| formula | system | functional | remark | result |
|---|---|---|---|---|
| amorphous HfO2 between Ti3AlC(001) electrodes | O atom (bonded to 1 Ti at 2.04 Å, 2 Hf at 2.12 to 2.20 Å and 1 La at 2.51 Å; bonded to the added La; 2.1 Å into the amorphous HfO2 from the electrode's outer plane) at La on Hf's site (2.7 Å into the amorphous HfO2 from the electrode's outer plane) in a stack | r2SCAN ΔSCF | atoms' shifts narrowly missed their lab check; one small model of the interface; the stack's own moments are left out | change in the same atom's O 1s binding energy on introducing the defect -0.33 eV |
| aq. H$_{2}$O$_{2}$ oxidation of In(OH)$_{2}$(H$_{2}$O)-PH$_{2}$ (In-P bond, InP cluster model) | 1 further explicit water, etchant at 1 mol/L, multistep oxidation | ωB97M-V/C-PCM//B3LYP-D4 | this method missed its lab check; includes the metal's uptake of water; the metal may hold too few waters | free energy of the product complex with respect to the isolated reactants at 25 °C -312.1 kJ/mol |